formula; space group; system; method; remark; E_f [eV]
CsF6NaPb; P312, trigonal; neutral hydrogen interstitial, 27-atom supercell, referenced to the pure elements; AM05; doubtful: it includes the strain energy of another functional's geometry; -0.34